Computed values

O vacancy decorated with two H atoms in amorphous InGaZnO₄ quenched at 270 K/ps, site-averaged value | HSE06 + transition-state theory with r²SCAN prefactors (remark: a learned potential made the glass; not checked against measurements; a larger cell would probably lower r2SCAN's barrier at some sites) | log10(Γ/s⁻¹) of the minimum-barrier 2 H(metal) → H₂ transition, q = 0, T = 100 °C -8.4 | log10(Γ/s⁻¹) of the minimum-barrier 2 H(metal) → H₂ transition, q = 0, T = 250 °C -2.1 | log10(Γ/s⁻¹) of the minimum-barrier 2 H(metal) → H₂ transition, q = 0, T = 400 °C 1.4
V_O-2H complex in a-InZnO with In:Zn = 1:2, site-averaged value | HSE06 + transition-state theory with r²SCAN prefactors (remark: a learned potential made the glass; not checked against measurements; a larger cell would probably lower r2SCAN's barrier at some sites) | common logarithm of the lowest-barrier rate per second for one of two metal-bound H moving to form a hydroxyl, the other H staying on metal, q = 0, 100 °C -1.2 | common logarithm of the lowest-barrier rate per second for one of two metal-bound H moving to form a hydroxyl, the other H staying on metal, q = 0, 250 °C 2.8 | common logarithm of the lowest-barrier rate per second for one of two metal-bound H moving to form a hydroxyl, the other H staying on metal, q = 0, 400 °C 5.1
substitutional hydrogen on an oxygen site, H_O, in amorphous indium gallium zinc oxide (In:Ga:Zn = 2:3:1), site-averaged value | DD-PBE0 + transition-state theory with r²SCAN prefactors (remark: a learned potential made the glass; not checked against measurements; in r2SCAN it would probably ionise first at some sites) | log10 hopping rate [s⁻¹], easiest (lowest-Ea) H hop among metals, charge +1, 100 °C -4.3 | log10 hopping rate [s⁻¹], easiest (lowest-Ea) H hop among metals, charge +1, 250 °C 0.6 | log10 hopping rate [s⁻¹], easiest (lowest-Ea) H hop among metals, charge +1, 400 °C 3.4
an O vacancy holding two H in amorphous In-Ga oxide (In:Ga = 3:1), mean over sites | HSE06 + transition-state theory with r²SCAN prefactors (remark: a learned potential made the glass; not checked against measurements; only 4 of 8 sites gave a value; a larger cell would probably lower r2SCAN's barrier at most sites) | log10(Γ/s⁻¹) of the minimum-barrier 2 H(metal) → H₂ transition, q = 0, T = 100 °C -2.4 | log10(Γ/s⁻¹) of the minimum-barrier 2 H(metal) → H₂ transition, q = 0, T = 250 °C 2.2 | log10(Γ/s⁻¹) of the minimum-barrier 2 H(metal) → H₂ transition, q = 0, T = 400 °C 4.7
an O vacancy holding two H in amorphous In-Ga-Zn oxide (In:Ga:Zn = 2:1:1), mean over sites | HSE06 + transition-state theory with r²SCAN prefactors (remark: a learned potential made the glass; not checked against measurements) | common logarithm of the lowest-barrier rate per second for one of two metal-bound H moving to form a hydroxyl, the other H staying on metal, q = 0, 100 °C 1.0 | common logarithm of the lowest-barrier rate per second for one of two metal-bound H moving to form a hydroxyl, the other H staying on metal, q = 0, 250 °C 4.4 | common logarithm of the lowest-barrier rate per second for one of two metal-bound H moving to form a hydroxyl, the other H staying on metal, q = 0, 400 °C 6.4
O vacancy holding one H in amorphous In-Ga oxide (In:Ga = 1:1), site-averaged value | HSE06 (relaxed in HSE06) + transition-state theory with r²SCAN prefactors (remark: a learned potential made the glass; not checked against measurements; in r2SCAN it would probably ionise first at some sites) | log10 hopping rate [s⁻¹], metal-bound H to OH, lowest-Ea hop, charge state +1, 100 °C -1.6 | log10 hopping rate [s⁻¹], metal-bound H to OH, lowest-Ea hop, charge state +1, 250 °C 2.6 | log10 hopping rate [s⁻¹], metal-bound H to OH, lowest-Ea hop, charge state +1, 400 °C 5.0
an O vacancy holding two H in amorphous In-Ga oxide (In:Ga = 1:2), mean over sites | DD-PBE0 + transition-state theory with r²SCAN prefactors (remark: a learned potential made the glass; not checked against measurements) | log10 hopping rate [s⁻¹], easiest (lowest-Ea) H hop among metals, charge 0, 100 °C 0.9 | log10 hopping rate [s⁻¹], easiest (lowest-Ea) H hop among metals, charge 0, 250 °C 4.4 | log10 hopping rate [s⁻¹], easiest (lowest-Ea) H hop among metals, charge 0, 400 °C 6.3
an O vacancy holding two H in amorphous Ga-Zn oxide (Ga:Zn = 5:1), mean over sites | HSE06 (relaxed in HSE06) + transition-state theory with r²SCAN prefactors (remark: a learned potential made the glass; not checked against measurements) | log10(Γ/s⁻¹) of the minimum-barrier 2 H(metal) → H₂ transition, q = 0, T = 100 °C -6.0 | log10(Γ/s⁻¹) of the minimum-barrier 2 H(metal) → H₂ transition, q = 0, T = 250 °C -0.6 | log10(Γ/s⁻¹) of the minimum-barrier 2 H(metal) → H₂ transition, q = 0, T = 400 °C 2.5
V_O-2H complex in a-GaZnO with Ga:Zn = 2:1, site-averaged value | HSE06 + transition-state theory with r²SCAN prefactors (remark: a learned potential made the glass; not checked against measurements) | common logarithm of the lowest-barrier rate per second for one of two metal-bound H moving to form a hydroxyl, the other H staying on metal, q = 0, 100 °C -9.1 | common logarithm of the lowest-barrier rate per second for one of two metal-bound H moving to form a hydroxyl, the other H staying on metal, q = 0, 250 °C -2.6 | common logarithm of the lowest-barrier rate per second for one of two metal-bound H moving to form a hydroxyl, the other H staying on metal, q = 0, 400 °C 1.0
missing oxygen atom in amorphous In-Ga-Zn oxide with In, Ga and Zn in the atomic ratio 3:1:2, site-averaged value | HSE06 + transition-state theory with r²SCAN prefactors (remark: a learned potential made the glass; not checked against measurements) | log10(k/s⁻¹) for the lowest-barrier vacancy jump at 100 °C, q = +2 4.1 | log10(k/s⁻¹) for the lowest-barrier vacancy jump at 250 °C, q = +2 6.6 | log10(k/s⁻¹) for the lowest-barrier vacancy jump at 400 °C, q = +2 8.0
substitutional hydrogen on an oxygen site, H_O, in amorphous indium gallium zinc oxide (In:Ga:Zn = 1:1:2), site-averaged value | DD-PBE0 + transition-state theory with r²SCAN prefactors (remark: a learned potential made the glass; not checked against measurements) | log10 hopping rate [s⁻¹], metal-bound H to OH, lowest-Ea hop, charge state +1, 100 °C -2.7 | log10 hopping rate [s⁻¹], metal-bound H to OH, lowest-Ea hop, charge state +1, 250 °C 1.8 | log10 hopping rate [s⁻¹], metal-bound H to OH, lowest-Ea hop, charge state +1, 400 °C 4.4
an O vacancy holding one H in amorphous Ga-Zn oxide (Ga:Zn = 1:2), mean over sites | HSE06 + transition-state theory with r²SCAN prefactors (remark: a learned potential made the glass; not checked against measurements) | log10 hopping rate [s⁻¹], metal-bound H to OH, lowest-Ea hop, charge state +1, 100 °C -3.3 | log10 hopping rate [s⁻¹], metal-bound H to OH, lowest-Ea hop, charge state +1, 250 °C 1.3 | log10 hopping rate [s⁻¹], metal-bound H to OH, lowest-Ea hop, charge state +1, 400 °C 4.0
H_i defect in amorphous In-Zn oxide, cation ratio In:Zn = 1:3, site-averaged value | HSE06 + transition-state theory with r²SCAN prefactors (remark: a learned potential made the glass; not checked against measurements; in r2SCAN it would probably ionise first at some sites; a larger cell would probably lower r2SCAN's barrier at some sites) | log10 hopping rate [s⁻¹], easiest (lowest-Ea) H hop among metals, charge -1, 100 °C 3.7 | log10 hopping rate [s⁻¹], easiest (lowest-Ea) H hop among metals, charge -1, 250 °C 6.4 | log10 hopping rate [s⁻¹], easiest (lowest-Ea) H hop among metals, charge -1, 400 °C 7.8
substitutional hydrogen on an oxygen site, H_O, in amorphous indium gallium zinc oxide (In:Ga:Zn = 1:4:1), site-averaged value | DD-PBE0 + transition-state theory with r²SCAN prefactors (remark: a learned potential made the glass; not checked against measurements) | log10 hopping rate [s⁻¹], easiest (lowest-Ea) H hop among metals, charge +1, 100 °C -13.9 | log10 hopping rate [s⁻¹], easiest (lowest-Ea) H hop among metals, charge +1, 250 °C -6.0 | log10 hopping rate [s⁻¹], easiest (lowest-Ea) H hop among metals, charge +1, 400 °C -1.7
interstitial H₂ molecule in a-InZnO with In:Zn = 2:1, mean over near-void sites | DD-PBE0 + transition-state theory with r²SCAN prefactors (remark: a learned potential made the glass; not checked against measurements; only 4 of 8 sites gave a value) | log10 of the lowest-energy-barrier H₂ hop rate per second at 100 °C (charge 0) 0.3 | log10 of the lowest-energy-barrier H₂ hop rate per second at 250 °C (charge 0) 3.7 | log10 of the lowest-energy-barrier H₂ hop rate per second at 400 °C (charge 0) 5.6